| Compound | Space group | Method | Result |
|---|---|---|---|
| rhombohedral BiLuO₂ | R3̄m, no. 166 | SevenNet-l3i5 (machine-learned potential) | C44 12.27 GPa; Hill-averaged Poisson ratio 0.355 |
| trigonal Cd₄MgS₈Zn₃ | P3m1, no. 156 | MACE-MPA-0 (machine-learned potential) | C44 15.39 GPa; Hill-averaged Poisson ratio 0.345; longitudinal acoustic velocity (polycrystalline average) 4.481 km s⁻¹; polycrystalline shear wave velocity 2.179 km s⁻¹; θD^el 254.3 K |